First-principles data

crystal; symmetry; system; method; remark; result
TiNiSi2; Pmmn; -; PET-OMat-S (machine-learned potential); -; bulk modulus K 139 GPa
monoclinic NiCdSb₄; P2₁/c; -; PET-OMat-S (machine-learned potential); -; formation energy -0.01 eV per atom
orthorhombic HfZrTiN₃; Imm2; (010) surface, slab thickness = 4.5 Å; DFT-r2SCAN; doubtful: it includes the strain energy of another functional's geometry; E_surf 1.60 J/m2
PdSe2; Pa-3; Ag substituting for Pd, 1 in 8; DFT-r2SCAN; -; "unit cell dimension a 6.275 Å; mean distance between the dopant and its 6 nearest neighbours 2.761 Å; relative change in volume per atom 1.835 %"
rhombohedral K₂SeBr₃Cl₃; R3̄m; -; PBE+D3(BJ); -; formation energy -1.20 eV per atom
BN; -; (110) film, about 8 Å thick; DFT-PBE; -; VBM depth below vacuum 6.58 eV
rhombohedral CdCl₂; R3̄m; 2D sheet, thickness 1 layer; DFT (LDA); -; me* 0.44 m₀
rock-salt HfC; Fm3̄m; (001) surface, slab thickness = 9.3 Å; RPBE; -; density of states within about 0.2 eV of the Fermi energy 0.135 states/eV per atom
LiCuS; P42/mmc; (101) surface, 12.7 Å film; DFT-PBEsol; -; "average nearest-neighbor distance ⟨dNN⟩ 2.311 Å; slab thickness between the outermost nuclei 11.26 Å; shortest interatomic distance d_min 2.215 Å"
trigonal HfTe₂; P3̄m1; 2D sheet, 3 layers thick; DFT (LDA); -; density of states within about 0.2 eV of the Fermi energy 0.289 states/eV per atom
Heusler Ru₂FeSn; -; (110) surface, slab thickness = 6.5 Å; DFT-PBEsol; -; "density of states within about 0.2 eV of the Fermi energy 1.069 states/eV per atom; spin polarization around the Fermi energy 11.55 %; highest spin magnetic moment among all atomic sites 2.922 μB"
TiTaC2; R-3m; P substituting for C, 1 in 14; BLYP; doubtful: it includes the strain energy of another functional's geometry; substitution energy 1.84 eV
monoclinic In₄GaAs₂Sb₃; Cm; Hg(In) (site 3 of 4), 1 in every 12 substituted; DFT-r2SCAN; -; computed energy of the lowest unoccupied state relative to the highest occupied state 0.000 eV
orthorhombic ZrTi₂O; Cmmm; V(Zr)× (4-fold site), 32-atom supercell, referenced to the pure elements; DFT-r2SCAN; doubtful: it includes the strain energy of another functional's geometry; ΔEf 3.48 eV
tetragonal PdAg₃; I4/mmm; (100) surface, slab thickness = 8.2 Å; DFT-PBE; -; E_surf 0.97 J/m2
Ni3Al4; C2/m; (001) surface, 13.5 Å film; DFT-PBEsol; -; E_surf 1.63 J/m2
trigonal ordered ZnS₀.₇₅Se₀.₂₅; P3m1; (112̄0) surface, slab thickness = 7.7 Å; DFT-HSE06; -; computed Eg^dir 3.656 eV
monoclinic YCI; C2/m; 2D sheet, 2 layers thick; PBE+D3(BJ); -; work function φ 4.36 eV
monoclinic ordered Mg₀.₆Zn₀.₄O; C2/m; (100) surface, slab thickness = 8.6 Å; DFT-PBE; -; work function φ 5.23 eV
tetragonal ordered Hf₀.₅Ti₀.₅N; P4/mmm; (110) surface, slab thickness = 8.8 Å; rev-vdW-DF2; -; work function φ 2.55 eV
ordered Mo₀.₇₅W₀.₂₅Te₂; -; 2D sheet; DFT-PBEsol; -; highest Γ-point phonon frequency of the simulation cell 292.0 cm⁻¹
hydrophilite (CaCl₂); -; (001) surface, slab thickness = 4.1 Å; optB88-vdW; -; E_surf 0.43 J/m2
trigonal In₂GaAs₃; P3m1; (112̄0) surface, slab thickness = 8.4 Å; DFT-PBEsol; -; VBM depth below vacuum 4.96 eV
BiSbTe3; R3m; sheet, 1 layer; r2SCAN+rVV10; doubtful; VBM depth below vacuum 5.23 eV
hexagonal Y₂O₃; P3̄m1; N(O) (6-fold site), N doping level: 5.56%; DFT-PBE; -; "cell spin magnetic moment 1.004 μB; highest spin magnetic moment among all atomic sites 0.505 μB"
Sn₄Te₃S₃Se₂; -; 2D sheet; DFT-PBE; doubtful; work function φ 4.96 eV
hexagonal TiAl; P6̄m2; (112̄0) surface, slab thickness = 8.6 Å; DFT (LDA); doubtful: it includes the strain energy of another functional's geometry; E_surf 1.72 J/m2
monoclinic AlGa₂P₃O₁₂; C2; -; DFT-PBE; doubtful; directionally averaged hole effective mass (harmonic mean) 5.162 m₀
tetragonal ordered Mg₀.₇₅Zn₀.₂₅O; P4/mmm; +1.6% biaxial strain in the (001) plane; DFT-PBE; -; "unit cell dimension a 4.341 Å; lattice parameter c 4.225 Å"
monoclinic ordered Zr₀.₅Ti₀.₅O₂; Cm; substitutional vanadium on the Ti site (4-fold site), V doping level: 16.7%; DFT-r2SCAN; -; "cell spin magnetic moment 1 μB; highest spin magnetic moment among all atomic sites 0.953 μB"
monoclinic Ge₂Sb₂S₅; Cm; -; PET-OMat-S (machine-learned potential); -; average volume per atom 24.4 A^3/atom
TlSe-type TlInTe₂; -; (101) surface, slab thickness = 10.9 Å; DFT-PBEsol; -; VBM depth below vacuum 4.71 eV